DFT results

When a free-standing 2D crystal of NbNBr is calculated with DFT-PBE (remark: doubtful), the E_vac − E_F is 4.7 eV. When a free-standing 2D crystal of ZrSnS2Se2 is calculated with DFT-PBE (remark: doubtful), the E_vac − E_F is 5.9 eV. We ran DFT-PBEsol on a free-standing 2D crystal of FeSe (ferrous selenide) (remark: doubtful) and found that its E_vac − E_F is 4.4 eV. We ran hybrid DFT (HSE06) on a free-standing 2D crystal of MoSSe (remark: doubtful: this k-mesh is coarse for a metal) and found that its E_vac − E_F is 4.8 eV. When a free-standing 2D crystal of TiPtSe2Te2 (+2% uniaxial strain along a shortest lattice vector) is calculated with DFT-PBEsol (remark: doubtful), the E_vac − E_F is 4.3 eV. We ran DFT-PBEsol on a free-standing 2D crystal of Ta2PdS6 (+0.5% biaxial strain in its plane) and found that its E_vac − E_F is 5.5 eV. We ran DFT (r2SCAN) on a free-standing 2D crystal of TaTeSe (+0.8% uniaxial strain in its plane, at right angles to a shortest lattice vector) and found that its E_vac − E_F is 5.2 eV. We ran DFT (LDA) on a free-standing 2D crystal of MoS2 (molybdenum(IV) sulfide) (remark: doubtful) and found that its E_vac − E_F is 5.3 eV.